First-principles data

vdW-DF3-opt1 run on Ti2RuNiSb2 in I-42d finished: reciprocal of the direction-averaged inverse hole effective mass = 0.764 m0
evGW0@r2SCAN run on InBAl2N4 in P3m1 finished: theoretical direct gap Eg,dir = 2.422 eV
GGA-PBEsol run on HgZn5S5Se in P3m1, [0001] axis strained uniaxially by -2.4% finished: strong-absorption onset (α = 10 μm⁻¹) = 3.041 eV, reflectance (589 nm) = 23.46 %, n(589 nm) = 2.862, Im(ñ) at 589 nm = 0.201, n(193 nm) = 2.392, Im(ñ) at 193 nm = 1.942
HSE06 run on Sn3S2Te in P-3m1, at the lattice parameters of Pb3S2Te finished: theoretical band-gap energy = 0.18 eV
GGA-PBEsol run on Mg5FeS6 in C2/m finished: DOS within ~0.4 eV of EF = 0.305 states/eV per atom, spin polarisation in the vicinity of the Fermi level = -98.54 %, maximum spin magnetic moment on a single atom = 3.257 μB
LDA run on SrMoF6 in Fm-3m (remark: doubtful: it includes the strain energy of another functional's geometry) finished: ΔHf = -3.15 eV/atom
SOGGA run on FeIr6Cu in P4/mmm, -2.4% uniaxial strain along [110] finished: theoretical band-gap energy = 0.00 eV
PET-OMat-S (machine-learned potential) run on Cu12Si5 in R32 (remark: without LO-TO splitting) finished: highest optical phonon frequency at Γ = 314 cm⁻¹
GGA-PBEsol run on CoW3 in Fm-3m finished: V/N = 14.5 Å³/atom
r²SCAN run on Au12Zn3Cu in Im-3m, +2.4% biaxial strain in the (001) plane, other dimensions held (remark: doubtful: the k-mesh, or the interpolation on it, may be too coarse) finished: DOS within ~0.4 eV of EF = 0.313 states/eV per atom
GGA-PBEsol run on RbMgCrBr6 in P312 finished: ΔHf = -1.37 eV/atom
MACE-MPA-0 (machine-learned potential) run on BaSrIn2 in R3m finished: polycrystalline shear modulus in the Voigt-Reuss-Hill approximation = 9.13 GPa, modulus of elasticity (Hill average) = 22.56 GPa, elastic stiffness constant C11 = 32.49 GPa, elastic stiffness constant C12 = 15.15 GPa, elastic stiffness constant C13 = 10.41 GPa, elastic stiffness constant C33 = 11.97 GPa
LDA run on CdH12TeO9 in R3 (remark: doubtful: it includes the strain energy of another functional's geometry) finished: ΔHf = -1.31 eV/atom
GGA-PBEsol run on LuOF in R-3m finished: polycrystalline shear modulus in the Voigt-Reuss-Hill approximation = 68.62 GPa, modulus of elasticity (Hill average) = 179.3 GPa, elastic stiffness constant C11 = 254.0 GPa, elastic stiffness constant C12 = 114.5 GPa, elastic stiffness constant C13 = 110.6 GPa
SCAN+rVV10 run on Mo2RhPt in Cmmm, [100]–[010] shear strain: +4.5% finished: DOS within ~0.2 eV of EF = 0.603 states/eV per atom, Fermi velocity averaged over the Fermi surface = 5.280 10⁵ m/s, strain energy Es = 19.18 meV per atom, shearing stress = 9.370 GPa
MACE-MPA-0 (machine-learned potential) run on Lu6Bi2O in Fm-3m finished: longitudinal sound speed in the polycrystalline material = 2.151 km/s, aggregate shear-wave velocity VS = 0.859 km/s, θD from the mean sound velocity = 101.2 K